Computed values

formula, space group, method, remark, result
MoSeS3Cl, P-1, r2SCAN+rVV10, -, mean Bader basin volume (Mo) 12.0 Å³; mean Bader basin volume (Se) 23.6 Å³; mean Bader basin volume (S) 23.3 Å³; mean Bader basin volume (Cl) 28.5 Å³
YAuZn3, P21/m, DFT-r2SCAN, -, colour CIELAB (L*) 84; colour CIELAB (a*) -1; colour CIELAB (b*) 4; colour CIELAB (C*) 4
ZnCrIrO6, P42nm, DFT-r2SCAN, -, quadrupole coupling size (Cr) 9.82 MHz; highest NQR line (Cr) 4.91 MHz
MgNiAs, P4/nmm, DFT-r2SCAN, "metallic, and in good metals electrons carry most of the heat", bulk over shear modulus 2.07; longitudinal sound speed 5.37 km/s; transverse sound speed 2.91 km/s; mean sound speed 3.25 km/s; Debye temperature 389 K; minimum lattice thermal conductivity 1.0 W/(m K)
Na4Ag2SbP, Amm2, r2SCAN shifted to the HSE06 gap, -, refractive index at long wavelengths 3.09; electronic permittivity 9.56; refractive index at 589 nm 3.42; birefringence at long wavelengths 0.726; birefringence at 589 nm 1.575; onset of direct absorption at 1 per μm 1.54 eV
Zr7Co2Pt2, Imm2, DFT-r2SCAN, -, colour CIELAB (L*) 79; colour CIELAB (a*) 2; colour CIELAB (b*) 2; colour CIELAB (C*) 3
Ti5Nb2Rh, Fmm2, DFT-r2SCAN, -, mean Bader basin volume (Ti) 12.5 Å³; mean Bader basin volume (Nb) 22.2 Å³; mean Bader basin volume (Rh) 25.1 Å³
RbSbBr6, C2/c, r2SCAN+rVV10, -, energy above hull 0.0 meV/atom; cohesive energy 2.47 eV/atom; density 4.42 g/cm³; formation energy with spin-orbit coupling -0.903 eV/atom
Zr2VIr3, P63/mmc, DFT-r2SCAN, -, quadrupole coupling size (V) 5.56 MHz; highest NQR line (V) 1.19 MHz
Y2CuAuO4, P-6m2, r2SCAN+SOC, -, valence spin splitting 12 meV; conduction spin splitting 0.00 meV; conduction spin splitting coefficient α 0.07 eV Å
Cu3Au2, C2/m, DFT-r2SCAN, -, shear modulus 33.5 GPa; Young's modulus 94.0 GPa; Poisson ratio 0.40; density 13.8 g/cm³; hydrostatic bulk modulus 157 GPa; universal anisotropy index 2.0
Ba2SrGa2, P-3m1, DFT-r2SCAN, -, absorption of a small sphere in water (400 to 700 nm) 33 μm²/μm³; absorption of a small sphere in water (700 to 1350 nm) 5.8 μm²/μm³
V2MoCo9, R3m, DFT-r2SCAN, -, mean Bader charge (V) 1.12 e; mean Bader charge (Mo) 0.69 e; mean Bader charge (Co) -0.33 e
K2S3, Cmc21, r2SCAN+rVV10, -, distance to the next valence band 0.14 eV
CsAc(HF2)2F2, C2/c, r2SCAN+SOC, -, r2SCAN gap with the coupling 7.42 eV
RaGeTeO6, P-6c2, r2SCAN shifted to the HSE06 gap, -, refractive index at 589 nm (across c) 1.83; refractive index at 589 nm (along c) 1.81